a substrate-free HfO2 film with a thickness of 3 cation layers, cut parallel to the (111) plane of the polar Pca21 crystal (polar axis c, with 1 × (OH⁻ added on the positive face and H⁺ added on the negative face) per 45 Å² cell) was studied in r2SCAN+rVV10 (remark: not checked against measurements), where its surface energy (mean of both faces, relative to the crystal and free H2O at 0 K) equals 1.28 J/m², its E_form from bulk monoclinic P21/c and free molecular H2O at 0 K equals 644.8 meV per cation, its relative energy of the parent bulk polymorph, referenced to bulk monoclinic P21/c equals 44.8 meV per cation and its E_ads per charge pair put on the faces of the bare film by taking up H2O (negative if favourable) equals -2.215 eV.
Within r2SCAN, W [Im-3m] (in shear on (123) along [11-1], other stresses relaxed) (remark: this method missed its lab check) is found to have a τ_ideal (true shear stress, first peak) of 21.5 GPa and a normalized ideal shear strength τ_max/G of 0.124.
The etch step (*Si)2SiCl2 + HCl(g) → (*Si)SiCl3 + *SiH (HCl breaking the Si-Si back bond; once the site has reacted with 1 Cl2) on Si(100)-(2×1) slab fully Cl-capped at the dimers, one Cl per dimer atom (1.18 nm² cell) was studied in HSE06-D3(BJ)//r2SCAN+rVV10 with a CCSD(T) cluster correction (remark: not checked against measurements; includes the strain of a crowded layer), where its adsorption energy before reaction (negative if bound) equals -0.17 eV and its product energy with respect to the separated reactants equals -1.15 eV.
The etch step (*C)3SiH + H(g) → (*C)2SiH2 + *C• (H• breaking the Si-C back bond, from the Si side) on H-terminated 4H-SiC(0001) (one H per surface Si atom) (0.98 nm² cell) was studied in r2SCAN+rVV10 (remark: on the hexagonally stacked one of this polytype's two terraces), where its Si-H distance at the transition state (a bond that the reaction forms) equals 1.54 Å, its scissile Si–C bond length in the transition structure equals 2.32 Å and its lower limit for the imaginary reaction-coordinate frequency of the activated complex equals 253 1/cm.
Trichloro(propyl)silane adsorbed on methylated amorphous SiO2 with 2.8 Si-CH3/nm² and 1.4 OH/nm² (model of SiOCH) (1.45 nm² cell) was studied in optB88-vdW//r2SCAN+rVV10 (remark: not checked against measurements; one patch of a glass that a learned potential made; the slab may have a lower form), where its adsorption energy of the intact molecule, negative when bound equals -0.89 eV.
Within RPBE + harmonic transition-state theory on rescaled r2SCAN geometries and vibrations, diffusion of interstitial S in iridium (Ir) [Fm-3m] (under 1 bar each of H2S and H2, as if the solution stayed dilute and no compound formed) (remark: not checked against measurements; the small cell strains the interstitial, raising its energy; the small cell strains the saddle, raising its energy) is found to have a log₁₀[Φ/(atoms m⁻¹ s⁻¹)] at 100 °C of -74.0, a log₁₀[Φ/(atoms m⁻¹ s⁻¹)] at 400 °C of -32.3 and a log₁₀[Φ/(atoms m⁻¹ s⁻¹)] at 800 °C of -12.9.
Interstitial N in InGaZnO4 [P2/m] (with its cations ordered, in its lowest form at each charge) was studied in r2SCAN (remark: not checked against measurements), where its (0/2+) level relative to the valence band maximum equals 0.88 eV, its rate of change with pressure of E_T − E_V for the (+2/0) level equals -18 meV/GPa and its d[E_C − ε(+2/0)]/dP equals 38 meV/GPa.
Within optB88-vdW//rev-vdW-DF2, the reaction NH2N* → NHN* + H* on Hf/N-terminated HfN(100) (remark: not checked against measurements; the program warned about an electronic state) is found to have a reaction energy E_rxn, non-interacting separate adsorbates of -0.66 eV.
Within rev-vdW-DF2, pyrrole adsorbed on bare θ-TaN(0001), ending in Ta (coverage 1.12 per nm², intact) (remark: the surface is metastable, as it has a lower form) is found to have a shortest C-Ta bond length between adsorbate and surface of 2.13 Å.
A vacancy on Al's site in zinc-blende aluminum phosphide (charge -3, no free-carrier scattering, 1e20 defects/cm³) was studied in HSE06 (partly with r2SCAN force constants) + T-matrix and Boltzmann transport (remark: the same calculation in r2SCAN missed its lab check on dopants that give free carriers; the defect's scattering is probably a little low; the change in the bonds probably reaches beyond the atoms calculated; a lower structure may have been missed; this charge state may not be the stable one), where its ⟨τ_ph-def⁻¹⟩ at 1 THz equals 0.40 ns⁻¹, its ⟨τ_ph-def⁻¹⟩ at 1.5 THz equals 2.2 ns⁻¹, its ⟨τ_ph-def⁻¹⟩ at 2 THz equals 7.9 ns⁻¹, its ⟨τ_ph-def⁻¹⟩ at 3 THz equals 63 ns⁻¹, its ⟨τ_ph-def⁻¹⟩ at 4 THz equals 130 ns⁻¹ and its ⟨τ_ph-def⁻¹⟩ at 6 THz equals 110 ns⁻¹.
Within r2SCAN+rVV10, a free-standing rutile (P42/mnm) SnO2(110) slab with 4 cation layers (at +2% biaxial strain, bare) (remark: not checked against measurements) is found to have a mean cation Bader charge Q_B in cation layer 1 from the surface, averaged over the upper and lower faces of 2.49 e and a mean cation Bader charge Q_B in cation layer 2 from the surface, averaged over the upper and lower faces of 2.57 e.
Within r2SCAN, the S_O–Be_Ga center in monoclinic gallium oxide (charge +3, at a 6-fold site of Ga and a 4-fold site of O, C1 but nearly Cs symmetry, local vibrational mode: the highest of 3) (remark: the structure may be metastable in r2SCAN) is found to have a fraction of the mode's kinetic energy on an O atom 1.58 Å from the defect's S (larger fraction of 2 such atoms) of 0.44, a fractional contribution of the defect's sulfur atom to the kinetic energy of the mode of 0.24, a fraction of the mode's kinetic energy on an O atom 1.58 Å from the defect's S (smaller fraction of 2 such atoms) of 0.17, a fractional contribution of the defect's beryllium atom to the kinetic energy of the mode of 0.07 and a mode kinetic energy fraction on O at 1.58 Å from the defect's Be of 0.03.
Within scalar-relativistic MP2, an isolated pair of neutral Ar and Cr atoms (lowest electronic state found, relative to the separate atoms) (remark: not checked against measurements) is found to have an interatomic potential at 0.2 Å of 8297.2 eV, an interatomic potential at 0.25 Å of 5260.1 eV, an interatomic potential at 0.3 Å of 3449.3 eV, an interatomic potential at 0.35 Å of 2351.6 eV, an interatomic potential at 0.4 Å of 1646.3 eV and an interatomic potential at 0.45 Å of 1184.6 eV.
gaseous AlBr3(NHMe2) was studied in PBE0-D3(BJ), where its Al-L bond length (L bound through Br) equals 2.277 Å, its Al-L bond length (L bound through N) equals 1.998 Å, its q(Al) of the central atom, IAO equals 0.79 e and its Bader partial charge on the Al centre equals 2.37 e.
Within rev-vdW-DF2, subsurface interstitial O under the Si-terminated tetragonal WSi2(112) surface (the most weakly bound atom of an adsorbed layer of 4.8 O atoms/nm² (4 per cell), with the others left on the surface, most stable site up to 2.15 Å deep) is found to have an O vibrational frequency (lowest of three modes, frozen lattice) of 302 1/cm, a wavenumber ν̃ of the second highest of three localised oxygen vibrations in a static lattice of 417 1/cm and an O local vibrational mode (LVM) frequency, highest of three, host frozen of 723 1/cm.
the reaction SiHCl3* → SiHCl2* + Cl* on Cu(111) was studied in rev-vdW-DF2, where its length of the breaking Si-Cl bond in the transition state equals 2.14 Å, its abs(ν_imag) at the TS, rigid slab equals 157 1/cm, its net Bader charge on the adsorbate in the activated complex equals -0.26 e and its ΔZPE‡ (forward) equals -0.03 eV.